First-principles data

When MnRuCo2Pb2 (space group P-3m1) is calculated with DFT (PBEsol), the density of states within about 0.2 eV of the Fermi energy is 0.549 states/eV per atom, the spin polarization around the Fermi energy is 24.71 % and the maximum spin magnetic moment on a single atom is 3.409 μ_B.

We ran r2SCAN meta-GGA on YTiO3 (space group Pm-3m) and found that its density of states within about 0.2 eV of the Fermi energy is 0.380 states/eV per atom.

When ReSSe (space group R3m) (lattice parameters set to WSSe values) is calculated with vdW-DF-cx, the density of states within about 0.2 eV of the Fermi energy is 0.892 states/eV per atom and the average Fermi velocity is 2.699 10⁵ m/s.

We ran DFT-LDA on MoReTe4 (space group P-6m2) and found that its density of states within about 0.2 eV of the Fermi energy is 0.640 states/eV per atom and its maximum spin magnetic moment on a single atom is 0.001 μ_B.

When GeInSbSe4 (space group I-4m2) (lattice parameters set to GeBiSbSe4 values) is calculated with DFT (PBEsol) (remark: doubtful), the density of states within about 0.2 eV of the Fermi energy is 0.254 states/eV per atom.

When As2Pd (space group I4/mmm) is calculated with PBE+D3(BJ), the density of states within about 0.2 eV of the Fermi energy is 0.410 states/eV per atom and the average Fermi velocity is 7.920 10⁵ m/s.

We ran DFT (PBEsol) on fluorite-type cobalt disilicide (space group Fm-3m) (+2.4% [111] uniaxial strain) and found that its density of states within about 0.2 eV of the Fermi energy is 0.343 states/eV per atom, its average Fermi velocity is 7.444 10⁵ m/s, its strain energy per atom is 5.658 meV per atom and its σ (uniaxial, tension positive) is 5.755 GPa.

We ran DFT (PBE) on MgAuSn (space group F-43m) (lattice parameters set to MgCuSn values) and found that its density of states within about 0.2 eV of the Fermi energy is 0.319 states/eV per atom, its average Fermi velocity is 10.61 10⁵ m/s, its Voigt–Reuss–Hill shear modulus is 32.10 GPa, its Young's modulus (Voigt–Reuss–Hill average) is 88.58 GPa, its stiffness matrix element C11 is 158.3 GPa and its stiffness matrix element C12 is 104.9 GPa.

When Cu6ZnBi (space group Pmm2) (biaxially strained by -1% in the (010) plane) is calculated with r2SCAN meta-GGA, the density of states within about 0.2 eV of the Fermi energy is 0.285 states/eV per atom, the strain energy per atom is 0.598 meV per atom and the average in-plane stress (tensile positive) is -0.731 GPa.

When petříčekite (copper diselenide) is calculated with DFT (PBEsol), the density of states within about 0.2 eV of the Fermi energy is 0.470 states/eV per atom.

We ran DFT (PBEsol) on WMoIr2Co4 (space group Amm2) and found that its density of states within about 0.2 eV of the Fermi energy is 0.793 states/eV per atom, its spin polarization around the Fermi energy is 8.36 % and its maximum spin magnetic moment on a single atom is 0.531 μ_B.

We ran PW91 on AuAg3In3Ga (space group Amm2) (-3% biaxial strain in the (010) plane, other dimensions held) and found that its density of states within about 0.2 eV of the Fermi energy is 0.316 states/eV per atom.

We ran DFT (PBE) on Sn2GePb (space group P3m1) and found that its density of states within about 0.2 eV of the Fermi energy is 0.204 states/eV per atom and its average Fermi velocity is 4.075 10⁵ m/s.

When CoNi2Si6 (space group I4/mmm) (+2% [100] uniaxial strain) is calculated with revPBE, the density of states within about 0.2 eV of the Fermi energy is 0.178 states/eV per atom and the strain energy per atom is 2.817 meV per atom.

We ran r2SCAN meta-GGA on Bi2MnAlO6 (space group P4/mmm) (at 8 GPa) and found that its density of states within about 0.2 eV of the Fermi energy is 0.106 states/eV per atom, its spin polarization around the Fermi energy is 39.31 % and its maximum spin magnetic moment on a single atom is 3.498 μ_B.

We ran revPBE on Fe2PtNiB2 (space group Fmm2) and found that its density of states within about 0.2 eV of the Fermi energy is 0.691 states/eV per atom, its spin polarization around the Fermi energy is -31.77 % and its maximum spin magnetic moment on a single atom is 2.207 μ_B.

We ran r2SCAN meta-GGA on CoCu (space group P-6m2) (+1.6% [11-20] uniaxial strain) and found that its density of states within about 0.2 eV of the Fermi energy is 0.542 states/eV per atom, its average Fermi velocity is 5.185 10⁵ m/s, its spin polarization around the Fermi energy is -46.85 % and its maximum spin magnetic moment on a single atom is 1.843 μ_B.

When IrMoO5 (space group Amm2) (biaxially strained by +2.4% in the (001) plane) is calculated with DFT (PBEsol), the density of states within about 0.2 eV of the Fermi energy is 0.311 states/eV per atom, the strain energy per atom is 23.97 meV per atom and the average in-plane stress (tensile positive) is 12.08 GPa.

When Ti (space group P6/mmm) is calculated with r2SCAN meta-GGA, the density of states within about 0.2 eV of the Fermi energy is 0.803 states/eV per atom and the average Fermi velocity is 2.254 10⁵ m/s.

We ran DFT (PBE) on W6Mo (space group R-3) (biaxially strained by +4.5% in the (0001) plane) (remark: doubtful) and found that its density of states within about 0.2 eV of the Fermi energy is 0.470 states/eV per atom.

When CoSe (space group P63/mmc) (at 4 GPa) is calculated with PW91, the density of states within about 0.2 eV of the Fermi energy is 0.864 states/eV per atom and the average Fermi velocity is 3.293 10⁵ m/s.

We ran r2SCAN meta-GGA on CoNiCuAl3 (space group Amm2) and found that its density of states within about 0.2 eV of the Fermi energy is 0.404 states/eV per atom.

We ran r2SCAN+SOC on CaPb2 (space group P6_3/mmc) (biaxially strained by -1% in the (0001) plane) and found that its density of states within about 0.2 eV of the Fermi energy is 0.372 states/eV per atom, its strain energy per atom is 1.984 meV per atom and its average in-plane stress (tensile positive) is -1.012 GPa.

When Cs2AuCl4 (space group I4/mmm) is calculated with DFT (PBEsol), the density of states within about 0.2 eV of the Fermi energy is 0.316 states/eV per atom.